Simulation summary

Q: What does AFQMC on cohesion (with the RPA's size correction) give for PbAs$_{2}$O$_{6}$ in P$\bar{3}$1m, no. 162?
A: The cohesive energy by AFQMC is 4.335 eV per atom and the share of the cohesive energy that comes from correlation is 58 %.

Task: estimate the r²SCAN result for sillenite Bi$_{12}$TiO$_{20}$(310).
Answer: ionization energy 5.26 eV

Q: What does diffusion Monte Carlo on cohesion (with LDA's fixed nodes, against r2SCAN+rVV10) give for TeF$_{4}$ in P2$_{1}$2$_{1}$2$_{1}$, no. 19?
A: The correction by diffusion Monte Carlo to the cohesive energy is -0.25 eV per atom.

Task: estimate the r²SCAN result for Hf$_{2}$Co$_{3}$Ni$_{4}$ in C2/m, no. 12.
Answer: bulk modulus 197 GPa

Q: What does r²SCAN give for HgAl$_{2}$S$_{4}$(100) in Fd$\bar{3}$m, no. 227?
A: The surface energy is 0.53 J/m².

Q: What does r2SCAN+U give for Sr$_{16}$Fe$_{16}$O$_{47}$ in I4/mmm, no. 139?
A: The shear modulus is 97 GPa and the Young's modulus is 241 GPa.

Task: estimate the PBEsol+DMFT at 600 K with a fixed double counting result for 1T-NbTe2 in P-3m1.
Answer: magnetic ions' share of the states at the poorer edge of the gap by DMFT, taken as 0 if there is no gap or a wide band sets it 0.00 %

Q: What does r²SCAN give for Al$_{2}$GeO$_{5}$ in Cmcm, no. 63?
A: The formation energy is -2.70 eV per atom.

Task: estimate the HSE06 result for Al$_{5}$Sb$_{3}$Te$_{3}$ in Pmm2, no. 25.
Answer: calculated least direct gap 1.57 eV and calculated band gap with spin-orbit coupling 1.43 eV

Q: What does derived from r2SCAN and from the RPA on the volume (on r2SCAN's orbitals) give for Cu$_{2}$ZnGeTeS$_{3}$ in Cm, no. 8?
A: The shrinkage by the RPA is -0.5 %.

Task: estimate the r2SCAN+rVV10 result for KMgCl$_{3}$ in Pm$\bar{3}$m, no. 221.
Answer: magnetic moment 0.00 μB per atom

Q: What does HSE06 give for Ag$_{2}$MgGeTe$_{4}$ in I$\bar{4}$2m, no. 121?
A: The calculated band gap is 0.78 eV.

Task: estimate the r²SCAN result for TmCoIn5 in P4/mmm.
Answer: density 8.80 g/cm³, energy above competing phases 1 meV/atom and states at Fermi level 0.34 per eV per atom

Task: estimate the r²SCAN result for NdVGe3 in P63/mmc.
Answer: shear modulus 65 GPa and Young's modulus 159 GPa

Q: What does r2SCAN+rVV10 give for TeSe(110) in P1, no. 1?
A: The surface energy is 0.24 J/m².

Q: What does r²SCAN give for MnIn4 in Im-3m?
A: The volume is 24.2 Å³ per atom.